Simulation summary

[DFT-r2SCAN] SiGe (F-43m) with Mn on 1.56% of the Ge sites (3.7×10²⁰ cm⁻³), ordered alloy, periodic array of neutral dopants, at the undoped r2SCAN lattice (remark: not checked against measurements): mean linear lattice strain if the cell were freed = 0.024 %, linear lattice strain per dopant density = 0.65 Å³, calculated change in the band gap from the dopants' lattice strain alone = 0.001 eV